Rb3Ag2CoF9 (C2/m) / r2SCAN+U / closest Co–F contact distance: 1.92 angstrom / closest Ag–F contact distance: 2.19 angstrom / closest Rb–F contact distance: 2.95 angstrom
ScTa2Pt9 (P4/mmm) / r2SCAN meta-GGA / closest Ta–Pt contact distance: 2.74 angstrom / nearest-neighbour spacing d(Pt–Pt): 2.78 angstrom / closest Sc–Pt contact distance: 2.81 angstrom
SrCu2Ga3 (Cmcm) / r2SCAN meta-GGA / closest Cu–Ga contact distance: 2.46 angstrom / closest Sr–Ga contact distance: 3.27 angstrom
Sc2Fe5C4 (Fmmm) / r2SCAN meta-GGA / closest Fe–C contact distance: 1.89 angstrom / closest Sc–C contact distance: 2.50 angstrom
C14H12N2O5 (P-1) / r2SCAN+rVV10 / closest H–O contact distance: 1.01 angstrom / closest H–N contact distance: 1.06 angstrom / closest C–H contact distance: 1.08 angstrom / closest C–O contact distance: 1.24 angstrom / closest C–N contact distance: 1.29 angstrom / nearest-neighbour spacing d(C–C): 1.34 angstrom
Ti6In2O (Fm-3m) / r2SCAN meta-GGA / closest Ti–O contact distance: 2.16 angstrom / closest Ti–In contact distance: 2.95 angstrom
TlNiBr3 (Pnma) / r2SCAN+U+rVV10 / closest Ni–Br contact distance: 2.51 angstrom / closest Tl–Br contact distance: 3.28 angstrom
PaS2Br2 (C2/m) / r2SCAN+rVV10 / nearest-neighbour spacing d(S–S): 2.07 angstrom / closest Pa–S contact distance: 2.77 angstrom / closest Pa–Br contact distance: 2.90 angstrom